First-principles data

Li3AsO4 in Pmn21 | r2SCAN | powder SHG coefficient 0.16 pm/V | max. d_SHG (all polarizations parallel) 0.28 pm/V | Miller's rule coefficient Δ 0.036 pm/V
Ge1 P2 Se6 in No. 146 | r2SCAN | powder SHG coefficient 19.8 pm/V | max. d_SHG (all polarizations parallel) 38.3 pm/V | Miller's rule coefficient Δ 0.029 pm/V